Calculated properties

## (10-14)-oriented calcite-type aluminum orthoborate surface
r2SCAN+rVV10 results
ionization potential: 7.85 eV

## (10-14)-oriented alpha-sodium aluminate surface [R-3m]
r2SCAN+rVV10 results
ionization potential: 5.44 eV